DFT results

scalar-relativistic PBE0 run on neutral H atom interacting with a neutral Kr atom in vacuum, lowest state found, E(AB) − E(A) − E(B) (remark: not checked against measurements) finished: interaction energy (0.05 Å apart) = 6967.3 eV, interaction energy (0.07 Å apart) = 4367.1 eV, interaction energy (0.1 Å apart) = 2565.2 eV, interaction energy (0.125 Å apart) = 1790.4 eV, interaction energy (0.15 Å apart) = 1304.0 eV, interaction energy (0.2 Å apart) = 749.7 eV
scalar-relativistic PBE0 run on neutral P atom interacting with a neutral Hf atom in vacuum, lowest state found, E(AB) − E(A) − E(B) (remark: not checked against measurements; lacks spin-orbit coupling, which matters here) finished: interaction energy (0.9 Å apart) = 190.6 eV, interaction energy (1 Å apart) = 120.1 eV, interaction energy (1.1 Å apart) = 75.91 eV, interaction energy (1.2 Å apart) = 48.56 eV, interaction energy (1.3 Å apart) = 31.24 eV, interaction energy (1.4 Å apart) = 19.40 eV
scalar-relativistic Hartree-Fock run on neutral Rb atom interacting with a neutral Bi atom in vacuum, lowest state found, E(AB) − E(A) − E(B) (remark: not checked against measurements) finished: interaction energy (0.8 Å apart) = 729.0 eV, interaction energy (0.9 Å apart) = 456.2 eV, interaction energy (1 Å apart) = 294.5 eV
scalar-relativistic r2SCAN run on neutral O atom interacting with a neutral Mg atom in vacuum, lowest state found, E(AB) − E(A) − E(B) (remark: not checked against measurements) finished: interaction energy (1.3 Å apart) = 2.502 eV, interaction energy (1.4 Å apart) = -0.179 eV, interaction energy (1.5 Å apart) = -1.690 eV
scalar-relativistic CCSD(T) run on neutral As atom interacting with a neutral La atom in vacuum, lowest state found, E(AB) − E(A) − E(B) (remark: not checked against measurements) finished: interaction energy (0.4 Å apart) = 5058.4 eV, interaction energy (0.45 Å apart) = 3562.4 eV, interaction energy (0.5 Å apart) = 2598.8 eV, interaction energy (0.6 Å apart) = 1482.8 eV, interaction energy (0.7 Å apart) = 889.6 eV, interaction energy (0.8 Å apart) = 535.7 eV
scalar-relativistic LDA run on neutral Ir atom interacting with a neutral Pt atom in vacuum, lowest state found, E(AB) − E(A) − E(B) (remark: not checked against measurements; lacks spin-orbit coupling, which matters here) finished: interaction energy (1.8 Å apart) = -0.144 eV, interaction energy (2 Å apart) = -4.314 eV, interaction energy (2.2 Å apart) = -5.300 eV
scalar-relativistic MP2 run on neutral B atom interacting with a neutral Sb atom in vacuum, lowest state found, E(AB) − E(A) − E(B) (remark: not checked against measurements) finished: interaction energy (1.5 Å apart) = 2.686 eV, interaction energy (1.6 Å apart) = 0.411 eV, interaction energy (1.8 Å apart) = -1.729 eV, interaction energy (2 Å apart) = -2.070 eV
scalar-relativistic LDA run on neutral Mn atom interacting with a neutral Rh atom in vacuum, lowest state found, E(AB) − E(A) − E(B) (remark: not checked against measurements) finished: interaction energy (2 Å apart) = -3.982 eV
scalar-relativistic r2SCAN run on neutral Na atom interacting with a neutral Tc atom in vacuum, lowest state found, E(AB) − E(A) − E(B) (remark: not checked against measurements; r2SCAN's free Tc atom has a configuration that isn't the lowest in CCSD(T)) finished: interaction energy (2.4 Å apart) = -0.459 eV
scalar-relativistic Hartree-Fock run on neutral S atom interacting with a neutral Cd atom in vacuum, lowest state found, E(AB) − E(A) − E(B) (remark: not checked against measurements) finished: interaction energy (0.6 Å apart) = 826.0 eV, interaction energy (0.7 Å apart) = 504.0 eV, interaction energy (0.8 Å apart) = 301.1 eV, interaction energy (0.9 Å apart) = 182.6 eV, interaction energy (1 Å apart) = 114.4 eV, interaction energy (1.1 Å apart) = 74.05 eV
scalar-relativistic MP2 run on neutral Ar atom interacting with a neutral Lu atom in vacuum, lowest state found, E(AB) − E(A) − E(B) (remark: not checked against measurements) finished: interaction energy (0.45 Å apart) = 2415.8 eV, interaction energy (0.5 Å apart) = 1722.7 eV, interaction energy (0.6 Å apart) = 936.0 eV, interaction energy (0.7 Å apart) = 551.6 eV, interaction energy (0.8 Å apart) = 338.7 eV, interaction energy (0.9 Å apart) = 211.6 eV
scalar-relativistic CCSD(T) run on an isolated pair of neutral Ne and Ru atoms, lowest electronic state found, relative to the separate atoms (remark: not checked against measurements) finished: interaction energy (1.2 Å apart) = 28.95 eV, interaction energy (1.3 Å apart) = 18.79 eV, interaction energy (1.4 Å apart) = 12.31 eV, interaction energy (1.5 Å apart) = 8.108 eV, interaction energy (1.6 Å apart) = 5.385 eV, interaction energy (1.8 Å apart) = 2.666 eV
scalar-relativistic Hartree-Fock run on an isolated pair of neutral Se and Hf atoms, lowest electronic state found, relative to the separate atoms (remark: not checked against measurements; lacks spin-orbit coupling, which matters here) finished: interaction energy (1.6 Å apart) = 14.15 eV, interaction energy (1.8 Å apart) = 3.533 eV, interaction energy (2 Å apart) = -1.138 eV, interaction energy (2.2 Å apart) = -2.764 eV
scalar-relativistic ωB97M-V run on an isolated pair of neutral Pd and Bi atoms, lowest electronic state found, relative to the separate atoms (remark: not checked against measurements) finished: interaction energy (0.9 Å apart) = 513.6 eV, interaction energy (1 Å apart) = 326.7 eV, interaction energy (1.1 Å apart) = 212.3 eV
scalar-relativistic LDA run on an isolated pair of neutral Cl and K atoms, lowest electronic state found, relative to the separate atoms (remark: not checked against measurements) finished: interaction energy (1 Å apart) = 83.80 eV, interaction energy (1.1 Å apart) = 54.19 eV, interaction energy (1.2 Å apart) = 36.43 eV, interaction energy (1.3 Å apart) = 25.90 eV, interaction energy (1.4 Å apart) = 18.15 eV, interaction energy (1.5 Å apart) = 11.92 eV
scalar-relativistic r2SCAN run on neutral Te atom interacting with a neutral Hf atom in vacuum, lowest state found, E(AB) − E(A) − E(B) (remark: not checked against measurements; lacks spin-orbit coupling, which matters here) finished: interaction energy (1.1 Å apart) = 189.0 eV, interaction energy (1.2 Å apart) = 125.1 eV, interaction energy (1.3 Å apart) = 82.85 eV, interaction energy (1.4 Å apart) = 55.24 eV, interaction energy (1.5 Å apart) = 37.00 eV, interaction energy (1.6 Å apart) = 24.02 eV
scalar-relativistic ωB97M-V run on neutral Mn atom interacting with a neutral Y atom in vacuum, lowest state found, E(AB) − E(A) − E(B) (remark: not checked against measurements) finished: interaction energy (1.2 Å apart) = 38.58 eV, interaction energy (1.3 Å apart) = 23.57 eV, interaction energy (1.4 Å apart) = 14.45 eV, interaction energy (1.5 Å apart) = 8.860 eV, interaction energy (1.6 Å apart) = 5.521 eV, interaction energy (1.8 Å apart) = 2.382 eV
scalar-relativistic Hartree-Fock run on neutral Ru atom interacting with a neutral Hg atom in vacuum, lowest state found, E(AB) − E(A) − E(B) (remark: not checked against measurements) finished: interaction energy (2.6 Å apart) = 0.491 eV
scalar-relativistic r2SCAN run on neutral Si atom interacting with a neutral P atom in vacuum, lowest state found, E(AB) − E(A) − E(B) (remark: not checked against measurements) finished: interaction energy (1.5 Å apart) = 2.746 eV, interaction energy (1.6 Å apart) = -0.297 eV, interaction energy (1.8 Å apart) = -3.156 eV
scalar-relativistic Hartree-Fock run on neutral Si atom interacting with a neutral Fe atom in vacuum, lowest state found, E(AB) − E(A) − E(B) (remark: not checked against measurements) finished: interaction energy (1.1 Å apart) = 40.22 eV, interaction energy (1.2 Å apart) = 26.70 eV, interaction energy (1.3 Å apart) = 18.23 eV, interaction energy (1.4 Å apart) = 12.67 eV, interaction energy (1.5 Å apart) = 8.848 eV, interaction energy (1.6 Å apart) = 5.852 eV
scalar-relativistic CCSD(T) run on neutral B atom interacting with a neutral Lu atom in vacuum, lowest state found, E(AB) − E(A) − E(B) (remark: not checked against measurements) finished: interaction energy (1.1 Å apart) = 24.21 eV, interaction energy (1.2 Å apart) = 15.15 eV, interaction energy (1.3 Å apart) = 9.658 eV, interaction energy (1.4 Å apart) = 6.157 eV, interaction energy (1.5 Å apart) = 3.820 eV, interaction energy (1.6 Å apart) = 2.244 eV
scalar-relativistic MP2 run on neutral Al atom interacting with a neutral Ba atom in vacuum, lowest state found, E(AB) − E(A) − E(B) (remark: not checked against measurements) finished: interaction energy (1.3 Å apart) = 51.79 eV, interaction energy (1.4 Å apart) = 36.61 eV, interaction energy (1.5 Å apart) = 25.80 eV, interaction energy (1.6 Å apart) = 18.20 eV, interaction energy (1.8 Å apart) = 9.192 eV, interaction energy (2 Å apart) = 4.725 eV
scalar-relativistic ωB97M-V run on neutral He atom interacting with a neutral O atom in vacuum, lowest state found, E(AB) − E(A) − E(B) (remark: not checked against measurements) finished: interaction energy (0.05 Å apart) = 3431.4 eV, interaction energy (0.07 Å apart) = 2214.7 eV, interaction energy (0.1 Å apart) = 1351.2 eV, interaction energy (0.125 Å apart) = 970.4 eV, interaction energy (0.15 Å apart) = 726.4 eV, interaction energy (0.2 Å apart) = 436.1 eV
scalar-relativistic MP2 run on neutral O atom interacting with a neutral Tl atom in vacuum, lowest state found, E(AB) − E(A) − E(B) (remark: not checked against measurements; lacks spin-orbit coupling, which matters here) finished: interaction energy (1.4 Å apart) = 6.437 eV, interaction energy (1.5 Å apart) = 1.968 eV, interaction energy (1.6 Å apart) = -0.557 eV, interaction energy (1.8 Å apart) = -2.585 eV